Calculated properties

Formula & Space group & Case & Method & Calculated min. direct gap [eV] & observed \\
\hline
InScN2 & R-3m, #166 & (0001) plane strained biaxially by -1.2% & DFT-PBE & 2.434 & - \\
AgNaSe & P4/nmm, #129 & (001) plane strained biaxially by +0.75% & DFT-HSE06 & 1.064 & - \\
cubic double perovskite strontium gallium tantalate & - & - & HSE06@PBE & 5.866 & - \\
GeS & - & sheet & DFT-HSE06 & 1.961 & - \\
ZB indium phosphide & - & - & RPBE & 0.815 & band gap 1.35 eV (300 K) \\
Mg5S3Se2 & R3m, #160 & - & DFT-PBEsol & 2.614 & - \\
Al6GaInN8 & Pm, #6 & - & PBE+D3(BJ) & 2.570 & - \\
CdCl2 (cadmium chloride) & - & two-dimensional (2D) nanosheet & HSE06@PBE & 5.289 & - \\